| compound | symmetry | system | method | remark | vacuum work function [eV] | lab value |
|---|---|---|---|---|---|---|
| niobium monoxide (NbO) | Pm-3m | (110) face, thickness t = 9.9 Å | DFT-LDA | - | 2.86 | - |
| iron (Fe) | Fm-3m | (001) face, thickness t = 13.6 Å | DFT (PBEsol) | doubtful | 5.05 | Fe (Im-3m): work function = 4.4 eV ((001) face, approximate value) |
| Cu2Sb-type manganese aluminum germanide | - | (100) face, thickness t = 5.8 Å | DFT (PBEsol) | - | 4.63 | - |
| PbCdTe2 | - | neutral tellurium-on-cadmium antisite defect in a sheet, 36 atoms/cell | PBE+D3(BJ) | doubtful | 2.34 | - |
| ferric oxide (Fe2O3) | R-3c | (0001) face, thickness t = 4.4 Å | DFT (PBEsol) | doubtful | 4.04 | Fe2O3 (α, R-3c): work function = 5.4 eV (single crystal, (0001) face, polished and annealed) |
| TiSnSSe3 | Cm | 2D form, 3 ML | DFT-LDA | - | 5.94 | - |
| WMoNi4 | C2/m | (100) face, thickness t = 15.2 Å | DFT (PBEsol) | - | 5.20 | - |
| TiTaCN | R3m | (11-20) surface, 4.6 Å film | DFT (PBEsol) | - | 3.94 | - |